PdHBr4 (space group C2/c) by r²SCAN+rVV10 -> H–Br nearest-neighbor distance 1.70 Å, Pd–Br nearest-neighbor distance 2.48 Å
Y2MnPd9 (space group P4/mmm) by DFT-r2SCAN -> Mn–Pd nearest-neighbor distance 2.75 Å, NN Pd–Pd separation 2.75 Å, Y–Pd nearest-neighbor distance 2.87 Å
HfZr5Ru4 (space group P4/mmm) by DFT-r2SCAN -> Zr–Ru nearest-neighbor distance 2.81 Å, Hf–Zr nearest-neighbor distance 3.12 Å
TlNpSnSe3 (space group P2_1/m) by r²SCAN+rVV10 -> Sn–Se nearest-neighbor distance 2.73 Å, Np–Se nearest-neighbor distance 2.91 Å, Tl–Se nearest-neighbor distance 3.15 Å
Zn2Cr2O7 (space group C2/c) by r²SCAN+U -> Cr–O nearest-neighbor distance 1.64 Å, Zn–O nearest-neighbor distance 1.95 Å
Cu2HfS3 (space group P2_1/m) by r²SCAN+rVV10 -> Cu–S nearest-neighbor distance 2.33 Å, Hf–S nearest-neighbor distance 2.37 Å
C12H16F4O4 (space group P-1) by r²SCAN+rVV10 -> C–H nearest-neighbor distance 1.09 Å, C–O nearest-neighbor distance 1.21 Å, C–F nearest-neighbor distance 1.37 Å, NN C–C separation 1.52 Å
C12H11NO3 (space group P-1) by r²SCAN+rVV10 -> H–N nearest-neighbor distance 1.03 Å, C–H nearest-neighbor distance 1.08 Å, C–O nearest-neighbor distance 1.22 Å, NN C–C separation 1.33 Å
Tl3LaNp2Se6 (space group C2/m) by r²SCAN+rVV10 -> Np–Se nearest-neighbor distance 2.94 Å, La–Se nearest-neighbor distance 3.00 Å, Tl–Se nearest-neighbor distance 3.29 Å
NbZnAl (space group Amm2) by DFT-r2SCAN -> NN Zn–Zn separation 2.41 Å, Zn–Al nearest-neighbor distance 2.44 Å, Nb–Al nearest-neighbor distance 2.92 Å
NaSr2ReO6 (space group P2_1/c) by DFT-r2SCAN -> Re–O nearest-neighbor distance 1.87 Å, Na–O nearest-neighbor distance 2.28 Å, Sr–O nearest-neighbor distance 2.49 Å
ScCu3Zn2 (space group P6_3/mmc) by DFT-r2SCAN -> Cu–Zn nearest-neighbor distance 2.46 Å, Sc–Cu nearest-neighbor distance 2.74 Å
TlPrMo2O8 (space group P4/nnc) by DFT-r2SCAN -> Mo–O nearest-neighbor distance 1.77 Å, Pr–O nearest-neighbor distance 2.48 Å, Tl–O nearest-neighbor distance 3.02 Å
Mg3IrIn (space group P2_1/m) by DFT-r2SCAN -> NN Mg–Mg separation 2.68 Å, Mg–Ir nearest-neighbor distance 2.78 Å, Ir–In nearest-neighbor distance 2.86 Å
Ta8Ir (space group I4/mmm) by DFT-r2SCAN -> Ta–Ir nearest-neighbor distance 2.81 Å, NN Ta–Ta separation 2.83 Å
C14H17ClN2O3 (space group P-1) by r²SCAN+rVV10 -> C–Cl nearest-neighbor distance 1.78 Å
Li3NbS4 (space group I-43m) by DFT-r2SCAN -> Nb–S nearest-neighbor distance 2.32 Å, Li–S nearest-neighbor distance 2.57 Å
Rb3AuHCl (space group P21/m) by r²SCAN+rVV10 -> Rb–H nearest-neighbor distance 2.83 Å, Rb–Cl nearest-neighbor distance 3.27 Å, Rb–Au nearest-neighbor distance 3.48 Å
Fr2Cu2Cl5 (space group Imma) by r²SCAN+rVV10 -> Cu–Cl nearest-neighbor distance 2.20 Å, Fr–Cl nearest-neighbor distance 3.39 Å
V2Fe5 (space group I4/mmm) by DFT-r2SCAN -> NN Fe–Fe separation 2.48 Å, V–Fe nearest-neighbor distance 2.48 Å
Ni5GaP2 (space group Immm) by DFT-r2SCAN -> Ni–P nearest-neighbor distance 2.18 Å, Ni–Ga nearest-neighbor distance 2.53 Å
La3Ag4Si2 (space group C2/m) by DFT-r2SCAN -> Ag–Si nearest-neighbor distance 2.58 Å, La–Ag nearest-neighbor distance 3.23 Å, La–Si nearest-neighbor distance 3.27 Å
NaLa2PtO6 (space group P2_1/c) by DFT-r2SCAN -> Pt–O nearest-neighbor distance 1.97 Å, Na–O nearest-neighbor distance 2.23 Å, La–O nearest-neighbor distance 2.40 Å
RbCrH2F6 (space group C2/c) by r²SCAN+U+rVV10 -> H–F nearest-neighbor distance 0.97 Å, Cr–F nearest-neighbor distance 1.87 Å, Rb–F nearest-neighbor distance 2.78 Å
LaYSe3 (space group Pmmn) by r²SCAN+rVV10 -> Y–Se nearest-neighbor distance 2.87 Å, La–Se nearest-neighbor distance 2.92 Å
C3H5CuN4S (space group P2_1/c) by r²SCAN+rVV10 -> C–H nearest-neighbor distance 1.09 Å, NN N–N separation 1.32 Å, C–N nearest-neighbor distance 1.33 Å, C–S nearest-neighbor distance 1.74 Å, Cu–N nearest-neighbor distance 1.95 Å
Y3Ir2Zn9 (space group Immm) by DFT-r2SCAN -> NN Zn–Zn separation 2.50 Å, Ir–Zn nearest-neighbor distance 2.59 Å, Y–Zn nearest-neighbor distance 2.96 Å, Y–Ir nearest-neighbor distance 2.98 Å
CrMn2Zn (space group P4/mmm) by DFT-r2SCAN -> Cr–Mn nearest-neighbor distance 2.63 Å, Mn–Zn nearest-neighbor distance 2.64 Å
YAgAl2 (space group R-3m) by DFT-r2SCAN -> Ag–Al nearest-neighbor distance 2.70 Å, Y–Al nearest-neighbor distance 3.17 Å, Y–Ag nearest-neighbor distance 3.21 Å
NdPt4In (space group F-43m) by DFT-r2SCAN -> NN Pt–Pt separation 2.69 Å, Nd–Pt nearest-neighbor distance 3.17 Å, Pt–In nearest-neighbor distance 3.17 Å
RbAu2P (space group Cmcm) by r²SCAN+rVV10 -> Au–P nearest-neighbor distance 2.34 Å, Rb–P nearest-neighbor distance 3.46 Å
Ir7Zn5B3 (space group Pmma) by DFT-r2SCAN -> Ir–B nearest-neighbor distance 2.12 Å, Zn–B nearest-neighbor distance 2.53 Å, Ir–Zn nearest-neighbor distance 2.59 Å, NN Zn–Zn separation 2.63 Å